{"formula": "CsCl-type LaTl", "sg": "Pm-3m", "case": "r2SCAN structure", "xc": "LAK + Boltzmann transport with a constant mean free path", "remark": "not checked against measurements", "transverse orbital magnetoresistance ratio averaged over three axes for field times mean free path of 100 T nm [%]": 0.62, "transverse orbital magnetoresistance ratio averaged over three axes for field times mean free path of 1000 T nm [%]": 27, "longitudinal orbital MR ratio [ρ(B) − ρ(0)]/ρ(0) at Bℓ = 100 T nm, three-axis mean [%]": 0.24, "longitudinal orbital MR ratio [ρ(B) − ρ(0)]/ρ(0) at Bℓ = 1000 T nm, three-axis mean [%]": 7.5}
{"formula": "gaseous Ga2(C5H8N3)2(Me)4 (C5H8N3 has SMILES C1CN2CC[N-]C2=N1)", "case": "from the crystal with space group P-1, 2 formula units per primitive cell, hypothetical packing copied from the Al analogue, an ordered model of a disordered crystal", "xc": "rev-vdW-DF2", "total dipole moment [D]": 4.13, "average Ga-N bond distance [angstrom]": 2.000, "average Ga-C bond distance [angstrom]": 1.983}